RPBE//r2SCAN+rVV10 run on α-cristobalite SiO2(101) with 4.9 single silanols per nm², reaction O-H* + Ta(OEt)5 → O-Ta(OEt)4* + EtOH (first ligand exchange), 1.63 nm² cell (remark: r2SCAN+rVV10 missed its lab check on barriers) finished: E_a (from the adsorbed state) = 0.07 eV, relative energy of the TS (separated reactants = 0) = 0.49 eV, reverse barrier from the adsorbed products = 0.56 eV